Computed values

ordered Ga₀.₆Al₀.₄As in I4̄m2 / r²SCAN / enthalpy of formation: -0.52 eV atom⁻¹
calcium metagermanate (CaGeO₃) in C2/c / SevenNet-0 (machine-learned potential) / enthalpy of formation: -2.37 eV atom⁻¹ [experimental value: CaGeO3 (triclinic, P-1): formation enthalpy = -1285.3 kJ/mol, or -2.6642 eV/atom (298 K)]
TaSiTe in P4/nmm, nanosheet, layer number N = 1 / LDA (remark: doubtful: it includes the strain energy of another functional's geometry) / enthalpy of formation: -0.39 eV atom⁻¹
Ta2MoO6 in P42/mnm / r²SCAN / enthalpy of formation: -2.61 eV atom⁻¹
In₉Al₃P₂Sb₁₀ in Cm / r²SCAN / enthalpy of formation: -0.25 eV atom⁻¹
Ba2N in R-3m / LDA (remark: doubtful: it includes the strain energy of another functional's geometry) / enthalpy of formation: -0.68 eV atom⁻¹
potassium strontium zinc selenide K₂SrZn₂Se₄ in C2/m / GGA-PBEsol / enthalpy of formation: -1.16 eV atom⁻¹
Li₈SO₃ in Pm3̄m / optB88-vdW / enthalpy of formation: -1.83 eV atom⁻¹
scandium oxide Sc₅O₂ in C2/c / GGA-PBEsol / enthalpy of formation: -1.74 eV atom⁻¹
BaPb3 in R-3m / optB88-vdW (remark: doubtful: it includes the strain energy of another functional's geometry) / enthalpy of formation: -0.40 eV atom⁻¹ [experimental value: formation enthalpy = -0.456 eV/atom]
B4AlSb3As2 in Imm2 / BEEF-vdW / enthalpy of formation: 0.32 eV atom⁻¹
MoCr4 in I4/m / r²SCAN+rVV10 (remark: doubtful: it includes the strain energy of another functional's geometry) / enthalpy of formation: 0.28 eV atom⁻¹
ordered Hf₀.₅Ti₀.₅GeO₄ in Imm2 / HSE / enthalpy of formation: -2.54 eV atom⁻¹
Hf₂WGa₂ intermetallic in P4/mbm / SevenNet-l3i5 (machine-learned potential) / enthalpy of formation: -0.32 eV atom⁻¹
InGa2N2As in Imm2 / HSE / enthalpy of formation: -0.09 eV atom⁻¹
R-niobium(V) oxide / MACE-MPA-0 (machine-learned potential) / enthalpy of formation: -2.74 eV atom⁻¹ [experimental value: Nb2O5 (phase not stated): formation enthalpy = -1905 kJ/mol (298 K)]
Mg2CdHgSe4 in Cm / OFR2 (remark: doubtful: it includes the strain energy of another functional's geometry) / enthalpy of formation: -0.87 eV atom⁻¹
NbCrCN in R3m / TM (remark: doubtful: it includes the strain energy of another functional's geometry) / enthalpy of formation: -0.59 eV atom⁻¹
SnPb₂TeSe₂ in Cm / HSE / enthalpy of formation: -0.48 eV atom⁻¹
Sb₂AsS₂ in C2/m / LDA (remark: doubtful: it includes the strain energy of another functional's geometry) / enthalpy of formation: -0.25 eV atom⁻¹
ordered PbSe₀.₂₅Te₀.₅S₀.₂₅ in Cmmm / MS2 (remark: doubtful: it includes the strain energy of another functional's geometry) / enthalpy of formation: -0.39 eV atom⁻¹
HfRhCuAl intermetallic in F4̄3m / GGA-PBEsol / enthalpy of formation: -0.63 eV atom⁻¹
CoPd2 in Immm / PET-OMat-S (machine-learned potential) / enthalpy of formation: 0.03 eV atom⁻¹
wolframite-type scandium tantalate / HSE / enthalpy of formation: -3.38 eV atom⁻¹